Rh2O3 [R-3c] by GGA-PBEsol → average phonon linewidth-to-frequency ratio at 300 K from the Boltzmann transport equation with PBEsol 0.4 %, smallest eigenvalue of the κ_lat tensor at T = 300 K (PBEsol) 61.92 W m-1 K-1, anisotropy factor of κ_lat at T = 300 K (maximum/minimum, PBEsol functional) 1.0, lattice thermal conductivity along the most conductive direction at 300 K from the Boltzmann transport equation with PBEsol 63.64 W m-1 K-1, thermal-conductivity-weighted median phonon mean free path Λ50 at 300 K (Boltzmann transport, PBEsol) 148.6 nm, orientation-averaged κph at 300 K with all elements monoisotopic, from PBEsol Boltzmann transport 62.53 W m-1 K-1
CuNa2As [Cmcm] by GGA-PBEsol → average phonon linewidth-to-frequency ratio at 300 K from the Boltzmann transport equation with PBEsol 2.8 %, lowest directional κL at 300 K from the PBEsol phonon Boltzmann transport equation 1.63 W m-1 K-1, ratio of highest to lowest directional lattice thermal conductivity at 300 K from the Boltzmann transport equation with PBEsol 1.54, lattice thermal conductivity along the most conductive direction at 300 K from the Boltzmann transport equation with PBEsol 2.50 W m-1 K-1, thermal-conductivity-weighted median phonon mean free path Λ50 at 300 K (Boltzmann transport, PBEsol) 11.0 nm, orientation-averaged κph at 300 K with all elements monoisotopic, from PBEsol Boltzmann transport 1.94 W m-1 K-1
Os4CeP12 [Im-3], temperature: 300 by GGA-PBEsol → average phonon linewidth-to-frequency ratio at 300 K from the Boltzmann transport equation with PBEsol 0.4 %, τ_4ph⁻¹/τ_tot⁻¹ of heat-carrying modes (300 K, BTE, PBEsol) 3 %
ZnSrPF [P4/nmm] by GGA-PBEsol → average phonon linewidth-to-frequency ratio at 300 K from the Boltzmann transport equation with PBEsol 2.1 %, smallest eigenvalue of the κ_lat tensor at T = 300 K (PBEsol) 4.30 W m-1 K-1, anisotropy factor of κ_lat at T = 300 K (maximum/minimum, PBEsol functional) 1.5, lattice thermal conductivity along the most conductive direction at 300 K from the Boltzmann transport equation with PBEsol 6.52 W m-1 K-1, thermal-conductivity-weighted median phonon mean free path Λ50 at 300 K (Boltzmann transport, PBEsol) 29.6 nm, orientation-averaged κph at 300 K with all elements monoisotopic, from PBEsol Boltzmann transport 5.86 W m-1 K-1
TaCeN3 [R3c] by GGA-PBEsol → average phonon linewidth-to-frequency ratio at 300 K from the Boltzmann transport equation with PBEsol 3.4 %, lowest directional κL at 300 K from the PBEsol phonon Boltzmann transport equation 5.38 W m-1 K-1, ratio of highest to lowest directional lattice thermal conductivity at 300 K from the Boltzmann transport equation with PBEsol 1.09, lattice thermal conductivity along the most conductive direction at 300 K from the Boltzmann transport equation with PBEsol 5.86 W m-1 K-1, thermal-conductivity-weighted median phonon mean free path Λ50 at 300 K (Boltzmann transport, PBEsol) 43.5 nm, orientation-averaged κph at 300 K with all elements monoisotopic, from PBEsol Boltzmann transport 5.70 W m-1 K-1
filled skutterudite Fe4CeP12, temperature: 300 by GGA-PBEsol → average phonon linewidth-to-frequency ratio at 300 K from the Boltzmann transport equation with PBEsol 0.3 %, τ_4ph⁻¹/τ_tot⁻¹ of heat-carrying modes (300 K, BTE, PBEsol) 3 %